formula & symmetry & system & theory & remark & result \\
\hline
Zn2CdBeS2Te2 & Pm & - & DFT (r2SCAN) & - & cell volume per atom 23.9 A^3/atom \\
RuCaSr$_2$O$_6$ & Fm$\bar{3}$m, No. 225 & - & DFT (r2SCAN) & not the ground state & electronic DOS in a window of about ±0.4 eV centered on the Fermi energy 0.308 states/eV per atom; spin polarization near the Fermi level 95.34 %; Voigt–Reuss–Hill shear modulus 45.45 GPa; VRH-averaged elastic modulus E 121.9 GPa; C$_{11}$ 249.1 GPa; C$_{12}$ 66.65 GPa \\
NbYSi & P4/nmm, No. 129 & (100) surface, 5.9-Å-thick slab & SOGGA & - & electronic DOS in a window of about ±0.2 eV centered on the Fermi energy 1.200 states/eV per atom \\
Sn$_3$Ge$_2$Si$_2$ & P1, No. 1 & neutral germanium vacancy (VGe) (site 2 of 4), 28-site supercell & DFT (PBEsol) & - & calculated energy gap between occupied and unoccupied states 0.000 eV \\
Si$_2$Te & - & free-standing 2D crystal & r2SCAN+SOC & - & electron affinity (EA) 4.12 eV \\
Sr3Ga2P4 & C2/c & - & SCAN+rVV10 & - & effective mass of electrons 0.39 m₀ \\
Al$_3$GaN$_2$P$_2$ & Cm, No. 8 & (010) surface, 6.9-Å-thick slab & MS-PBEl & doubtful: it includes the strain energy of another functional's geometry & surface formation energy 0.31 J/m^2 \\
LaAg6Al6 & C2/m & neutral Al-on-Ag antisite (site 1 of 3), 26-atom cell & r2SCAN-L & - & electronic DOS in a window of about ±0.4 eV centered on the Fermi energy 0.333 states/eV per atom \\